Simulation summary

When the (001) surface of Ba2PdAu in P21/m is calculated with r2SCAN meta-GGA, the work function Φ is 1.9 eV.
We ran r2SCAN meta-GGA on the (100) surface of AcAlGe in Imma and found that its work function Φ is 3.2 eV.
We ran DFT (PBE) on the Rh3Nb (10-11) surface in P63/mmc and found that its work function Φ is 4.4 eV.
We ran DFT (PBE) on the Be2PtPd (100) surface in Fm-3m and found that its work function Φ is 4.5 eV.
We ran r2SCAN meta-GGA on the (101) surface of LaMgSn in Pnma and found that its work function Φ is 2.9 eV.
We ran DFT (PBE) on the AuYGe (10-10) surface in P63mc and found that its work function Φ is 2.6 eV.
When the Nb3P4S3 (111) surface in Im-3m is calculated with r2SCAN meta-GGA, the work function Φ is 5.3 eV.
When the Tl3Th (111) surface in Pm-3m is calculated with r2SCAN meta-GGA, the work function Φ is 3.7 eV.
When the Pt3IrBa4 (0001) surface in P-3m1 is calculated with r2SCAN meta-GGA, the work function Φ is 2.8 eV.
When the (101) surface of Ni2Be in I4/mmm (no spin) is calculated with DFT (PBE), the work function Φ is 4.6 eV.
When the (11-22) surface of ScBe2 in P6/mmm is calculated with r2SCAN meta-GGA, the work function Φ is 3.4 eV.
We ran r2SCAN+rVV10 on the (100) surface of TiPtIn in F-43m and found that its work function Φ is 4.1 eV.
We ran r2SCAN meta-GGA on the Pd2SrAs2 (112) surface in I4/mmm and found that its work function Φ is 3.9 eV.
When the (001) surface of ThHfSi in I4/mmm is calculated with r2SCAN meta-GGA, the work function Φ is 2.7 eV.
We ran r2SCAN+rVV10 on the (100) surface of SrPtGe3 in I4mm and found that its work function Φ is 4.0 eV.
When the fcc Cu (331) surface is calculated with DFT (PBE), the work function Φ is 4.4 eV. In the lab, Cu (Fm-3m) shows a work function of 4.48 eV.
When the TiGeSb (112) surface in P4/nmm is calculated with r2SCAN meta-GGA, the work function Φ is 4.5 eV.
When the Cu4Cs3Se4 (100) surface in P2/m is calculated with DFT (PBE), the work function Φ is 2.0 eV.
When the Pt2Si (112) surface in Pnma is calculated with r2SCAN meta-GGA, the work function Φ is 5.3 eV. Experimentally, Pt2Si (I4/mmm) has a work function of 5.6 eV.
When the (210) surface of B2 PdCu in Pm-3m is calculated with r2SCAN meta-GGA, the work function Φ is 4.8 eV.
We ran r2SCAN meta-GGA on the AgPdY2 (110) surface in Fm-3m and found that its work function Φ is 3.3 eV.
When the (10-12) surface of YAuSi in P63/mmc is calculated with r2SCAN meta-GGA, the work function Φ is 4.0 eV.
We ran r2SCAN+rVV10 on the Rh2CaSi2 (103) surface in I4/mmm and found that its work function Φ is 4.0 eV.
We ran DFT (PBE) on the Bi2LaBa3 (101) surface in Immm and found that its work function Φ is 2.2 eV.
We ran r2SCAN meta-GGA on the ThLaB2C2 (11-2) surface in C2/m and found that its work function Φ is 2.6 eV.
We ran DFT (PBE) on the (101) surface of LuIn in P4/mmm and found that its work function Φ is 3.9 eV.
When the (011) surface of Er2Pt in Pnma is calculated with r2SCAN meta-GGA, the work function Φ is 2.9 eV.
We ran r2SCAN meta-GGA on the (310) surface of Mg2In in Cmcm and found that its work function Φ is 3.9 eV.
We ran r2SCAN meta-GGA on the (110) surface of fluorite-type CuAl2 in Fm-3m and found that its work function Φ is 4.6 eV.
We ran r2SCAN meta-GGA on the TiAl3-type Ga3Hf (112) surface and found that its work function Φ is 4.0 eV.
We ran DFT (PBE) on the (111) surface of NiPt2Zn in P4/mmm and found that its work function Φ is 5.1 eV.
We ran r2SCAN meta-GGA on the (111) surface of ScNiSi3 in Cmmm (no spin) and found that its work function Φ is 4.2 eV.